Computed values

ClLi4N [No. 166], -1% (0001) biaxial strain / rev-vdW-DF2 / strain energy: 0.868 meV/atom / mean in-plane stress σ∥ (positive = tensile): -1.098 GPa
NaAgLiSb [P63mc], -0.5% biaxial strain in the (0001) plane / HSE06 / theoretical bandgap: 0.3 eV
InSe [No. 58] / GW (G0W0@r2SCAN) / theoretical bandgap: 1.7 eV; vs measured: InSe (phase not stated): band gap = 1.2 eV
CSbV2 [No. 194] / mBEEF / average DOS within approximately ±0.2 eV of the Fermi level: 0.971 states/eV per atom
AgCuSb2 [No. 38] / PET-OMat-S (machine-learned potential) / lowest zone-center optical phonon frequency (negative if imaginary): 25.38 cm⁻¹
Ag3Sn [P63/mmc] / PBEsol / heat of formation: 0.0 eV per atom; vs measured: Ag3Sn (ε, Pmmn): formation enthalpy = -16.7 kJ/mol, or -0.0433 eV/atom (298 K, nominal composition Ag0.744Sn0.256, tin solution calorimetry)
LiS [No. 2] / B1WC / theoretical bandgap: 2.7 eV
Al3IrRh2Ru3Ti3 [No. 44] / LDA (remark: doubtful: it includes the strain energy of another functional's geometry) / heat of formation: -1.0 eV per atom
ordered In2.5Ga0.5S4 [No. 82], +1% [110] uniaxial strain / r2SCAN / average DOS within approximately ±0.4 eV of the Fermi level: 0.251 states/eV per atom / strain energy: 0.537 meV/atom / uniaxial normal stress (compression negative): 0.688 GPa
Cd2HgS2Te [No. 44], +3% (010) biaxial strain / HSE06 / lowest zone-center optical phonon frequency (negative if imaginary): 32.55 cm⁻¹
AlAs4BGaIn [No. 82], in the InGaAlBP4 lattice / r2SCAN (remark: doubtful) / mean high-frequency relative permittivity: 10.36 / static refractive index n(0) averaged over directions: 3.219
Al2BCo2La [No. 123] / HSE06 / heat of formation: -0.4 eV per atom
ordered Mg0.4Hg0.2Zn0.4Te [No. 160] / PET-OMat-S (machine-learned potential) (remark: without LO-TO splitting) / maximum zone-center phonon frequency (no LO-TO splitting): 269 cm⁻¹
LiPSr [No. 166] / PBEsol / volume per atom: 26 Å3/atom
Ba2SrAl2O6 [C2/m] / PBEsol (remark: without LO-TO splitting) / maximum zone-center phonon frequency (no LO-TO splitting): 900 cm⁻¹
CrNZr2 [No. 164] / HSE06 / magnetic moment: 0.0 μ_B/atom
kesterite Ag2SnTe4Zn, +1.5% (001) biaxial strain / PBEsol (remark: without LO-TO splitting) / maximum zone-center phonon frequency (no LO-TO splitting): 174 cm⁻¹
Ca2P2Sr [No. 164] / PBEsol / average electron effective mass: 0.70 m₀
GeO6Zr2 [No. 8], in the HfZr2O6 lattice / PBEsol (remark: without LO-TO splitting) / maximum zone-center phonon frequency (no LO-TO splitting): 691 cm⁻¹
ordered ZnSe0.5Te0.5 [No. 156] / PET-OMAD-S (machine-learned potential) (remark: without LO-TO splitting) / maximum zone-center phonon frequency (no LO-TO splitting): 209 cm⁻¹
Cl3Li7O2 [No. 139], at 3 GPa / DD-RSH-CAM / theoretical bandgap: 9.0 eV
InZnAs2 [P2/m] / HSE03 / average DOS within approximately ±0.2 eV of the Fermi level: 0.332 states/eV per atom / average vF: 8.497 10⁵ m/s
Ni2SnZr2 [No. 65], +0.75% (010) biaxial strain / PBEsol+DMFT / theoretical bandgap: 0.0 eV
ordered PbSe0.5Te0.5 [No. 25], +1.6% [010] uniaxial strain / GFN1-xTB (tight binding) / lowest zone-center optical phonon frequency (negative if imaginary): -63.81 cm⁻¹